We ran PET-OMat-S (machine-learned potential) on neutral antisite Ga on the In sublattice in Al₂GaInN₄ (P-42m) (32-atom supercell, referenced to the pure elements) and found that its defect formation enthalpy ΔHf is -1.4 eV. We ran PET-OMat-S (machine-learned potential) on a neutral vacancy on the Si sublattice (next to 1 Si and 3 Sn) in Si₃Sn (R-3m) (supercell size: 32 atoms, chemical potential limit: Sn-rich) and found that its defect formation enthalpy ΔHf is 1.4 eV. We ran r²SCAN on neutral F at an interstitial site in C₃GeSi₄ (P-4m2) (32-atom supercell, referenced to the pure elements) and found that its defect formation enthalpy ΔHf is -1.8 eV. We ran PET-OMat-S (machine-learned potential) on a neutral vacancy on the Sc sublattice in Co₇Ge₆Sc₄ (Im-3m) (34-atom supercell, referenced to the pure elements) and found that its defect formation enthalpy ΔHf is 3.7 eV. We ran GGA-PBE on a neutral vacancy on the Al sublattice (site 6 of 6) in Al₁₂MoTa₂W (Pmmm) (32-atom supercell, referenced to the pure elements) (remark: doubtful: it includes the strain energy of another functional's geometry) and found that its defect formation enthalpy ΔHf is 1.1 eV. We ran PW91 on a neutral vacancy on the Sn sublattice (site 6 of 6) in GeO₈Sn₃ (Pmm2) (24-atom supercell, referenced to the pure elements) (remark: doubtful: it includes the strain energy of another functional's geometry) and found that its defect formation enthalpy ΔHf is 11.4 eV. When neutral antisite Se on the Pb sublattice (next to 1 S and 5 Se) in Pb₂SSe (P4/nmm) (32-atom supercell, referenced to the pure elements) is calculated with LDA (remark: doubtful: it includes the strain energy of another functional's geometry), the defect formation enthalpy ΔHf is 2.4 eV. We ran SCAN on a neutral vacancy on the Se sublattice in a sheet of HfSSe (36-atom supercell, referenced to the pure elements) (remark: doubtful: it includes the strain energy of another functional's geometry) and found that its defect formation enthalpy ΔHf is 3.4 eV. We ran RPBE on a neutral vacancy on the Si sublattice in CdGe₂Li₂Si (R3m) (24-atom supercell, referenced to the pure elements) (remark: doubtful: it includes the strain energy of another functional's geometry) and found that its defect formation enthalpy ΔHf is 0.1 eV. When neutral antisite In on the Al sublattice in AlInLi₂S₄ (I-4) (32-atom supercell, referenced to the pure elements) is calculated with r2SCAN+D3(BJ) (remark: doubtful: it includes the strain energy of another functional's geometry), the defect formation enthalpy ΔHf is 1.5 eV. We ran GGA-PBE on a neutral N vacancy (next to 3 Ge and 1 Si) in Ge5SiN8 (F-43m) (28-atom cell, from the pure elements) and found that its defect formation enthalpy ΔHf is 3.0 eV. When a neutral vacancy on the Mo sublattice (site 3 of 3) in Mo₃NbSe₈ (Pmm2) (24-atom supercell, referenced to the pure elements) is calculated with vdW-DF2 (remark: doubtful: it includes the strain energy of another functional's geometry), the defect formation enthalpy ΔHf is 3.7 eV. When neutral B at an interstitial site in 2H-niobium disulfide (supercell size: 24 atoms, chemical potential limit: Nb-rich) is calculated with rev-vdW-DF2, the defect formation enthalpy ΔHf is -0.2 eV. When a neutral vacancy on the Pd sublattice (next to 5 Al and 7 Pd) in Al₃Pd₅ (Pbam) (supercell size: 32 atoms, chemical potential limit: Al-rich) is calculated with LAK (remark: doubtful: it includes the strain energy of another functional's geometry), the defect formation enthalpy ΔHf is -0.1 eV. We ran SevenNet-l3i5 (machine-learned potential) on a neutral vacancy on the In sublattice (next to 3 As and 1 P) in As₇In₈P (I-42m) (32-atom supercell, referenced to the pure elements) and found that its defect formation enthalpy ΔHf is 1.9 eV. We ran GGA-PBEsol on a neutral vacancy on the O sublattice (next to 4 Cd) in Cd₂MgO₄Zn (P3m1) (32-atom supercell, referenced to the pure elements) and found that its defect formation enthalpy ΔHf is 1.9 eV. When a neutral vacancy on the Te sublattice (next to 3 Ge and 3 Sc) in Ge₂Sc₂Te₅ (P-3m1) (36-atom supercell, referenced to the pure elements) is calculated with rVV10, the defect formation enthalpy ΔHf is 2.3 eV. We ran GGA-PBE on a neutral vacancy on the N sublattice (next to 3 Ga and 3 Sc) in GaN₃Sc₂ (P-3m1) (-0.5% biaxial strain in the (0001) plane (cubic {111}), 24-atom supercell, referenced to the pure elements) (remark: doubtful: it includes the strain energy of another functional's geometry) and found that its defect formation enthalpy ΔHf is 2.9 eV. We ran GGA-PBE on a neutral Si vacancy (site 3 of 4) in Si (C2/m) (48-atom cell, from the pure elements) (remark: doubtful) and found that its defect formation enthalpy ΔHf is 2.9 eV. When a neutral vacancy on the Pb sublattice (next to 3 S and 3 Se) in Pb₃S₂Se (P-3m1) (24-atom supercell, referenced to the pure elements) is calculated with GGA-PBE, the defect formation enthalpy ΔHf is 2.3 eV. When a neutral S-on-W antisite (site 2 of 3) in W3MoS8 (Pmm2) (24-atom cell, from the pure elements) is calculated with PBE+D3(BJ), the defect formation enthalpy ΔHf is 5.7 eV. When neutral antisite Mg on the Zn sublattice in MgO₂Zn (R-3m) (28-atom supercell, referenced to the pure elements) is calculated with LDA (remark: doubtful: it includes the strain energy of another functional's geometry), the defect formation enthalpy ΔHf is -3.0 eV. We ran GGA-PBEsol on neutral O at an interstitial site in beta-silicon nitride (supercell size: 28 atoms, chemical potential limit: Si-rich) (remark: doubtful: it includes the strain energy of another functional's geometry) and found that its defect formation enthalpy ΔHf is 1.4 eV. We ran MACE-MPA-0 (machine-learned potential) on a neutral vacancy on the N sublattice (next to 2 Ti and 4 Zr) in N₂TiZr (P4/mmm) (32-atom supercell, referenced to the pure elements) and found that its defect formation enthalpy ΔHf is 2.9 eV.